DFT results

PBEsol on HSE06 geometries run on 4H-SiC [P6₃mc], phosphorus–hydrogen defect pair (P_Si–Hᵢ), 4H polytype, charge +1, spin 1/2, on the hexagonal site of Si, about C3v symmetry, nucleus: C with 1 H at 1.09 Å and 3 Si at 1.86 Å, 2.84 Å from the atom with the most spin (remark: this charge is never the stable one) finished: isotropic ¹³C hyperfine coupling a = 21.6 MHz, axial ¹³C hyperfine coupling b (A∥ = a + 2b) = 5.86 MHz, net spin on the atom (in its Voronoi cell) = 0.041 electrons